Compound & Space group & Case & Theory & Remark & Result \\
\hline
Ga3 In1 N4 & Pmm2 & - & SevenNet-0 (machine-learned potential) & without LO-TO splitting & top optical phonon 626 cm-1 \\
Au3 Bi1 S4 & I$\bar{4}$2m & - & HSE06 & - & volume 24.3 Å³/atom \\
Nb2 Si6 W1 & C222 & - & r2SCAN & - & density 7.033 g/cm³; mean distance to the nearest neighbour 2.551 Å; lattice constant a 4.716 Å; lattice constant b 8.240 Å; lattice constant c 6.539 Å; mean distance from the Nb site to its 10 nearest neighbours 2.680 Å \\
La3 S1 Te2 & P$\bar{3}$m1 & at 2 gigapascals & r2SCAN & - & change in volume -2.858 % \\